Simulation summary

Task: estimate the r2SCAN meta-GGA result for the 6H-perovskite Ba3FeIr2O9(10-10) surface (terminated by half a plane of Ba2Fe2, with O beneath).
Answer: outer atoms move out from slab middle (Ba) -0.12 Å and outer atoms move out from slab middle (Fe) -0.64 Å

Task: estimate the r2SCAN meta-GGA result for the RhAuIn4(100) surface in No. 123 (terminated by half a plane of AuIn2, with RhIn2 beneath).
Answer: outer atoms move out from slab middle (Au) -0.21 Å and outer atoms move out from slab middle (In) -0.13 Å

Task: estimate the r2SCAN meta-GGA result for the BaAs2O6(010) surface in No. 15 (terminated by 2 O, with As beneath).
Answer: outer atoms move out from slab middle (O) -0.06 Å

Task: estimate the r2SCAN meta-GGA result for the cubic inverse perovskite Ca3GeO(110) surface (terminated by half a plane of Ca, with CaGeO beneath) (remark: The ionisation energy lies outside the usual range, so it may be wrong).
Answer: outer atoms move out from slab middle (Ca) -0.44 Å

Q: What does r2SCAN meta-GGA give for the YCrS3(121) surface in No. 62 (terminated by S (out of 3 S), with 2 S (out of 3 S) and S beneath)?
A: The outer atoms move out from slab middle (S) is -0.06 Å.

Q: What does r2SCAN meta-GGA give for the Hf2N2S(001) surface in No. 71 (terminated by half a plane of S, with Hf beneath)?
A: The outer atoms move out from slab middle (S) is -0.12 Å.

Q: What does r²SCAN+rVV10 give for the Ba3NiAu(001) surface in No. 12 (Au-terminated, with Ba beneath)?
A: The outer atoms move out from slab middle (Au) is -0.29 Å.

Q: What does r2SCAN meta-GGA give for the AuCrS2(10-11) surface in No. 166 (terminated by half a plane of Cr, with S beneath)?
A: The outer atoms move out from slab middle (Cr) is -0.46 Å.

Task: estimate the r2SCAN meta-GGA result for the (011) surface of CaCTeO5 in Pbca (ending in Ca over CaTeO).
Answer: outer atoms move out from slab middle (Ca) -0.34 Å

Q: What does r²SCAN+rVV10 give for the BiGeTe3(10-12) surface in No. 162 (Te-terminated, with Te, BiGe, Te and Te beneath)?
A: The outer atoms move out from slab middle (Te) is -0.07 Å.

Task: estimate the r2SCAN meta-GGA result for the (10-1) surface of α-Mg2V2O7 in P21/c (ending in O over O, O and MgV).
Answer: outer atoms move out from slab middle (O) 0.22 Å

Task: estimate the r2SCAN meta-GGA result for the CdZn4Se5(1110) surface in No. 119 (CdZn4Se5-terminated, with CdZn4Se5 beneath).
Answer: outer atoms move out from slab middle (Se) 0.15 Å, outer atoms move out from slab middle (Zn) -0.51 Å and outer atoms move out from slab middle (Cd) -0.40 Å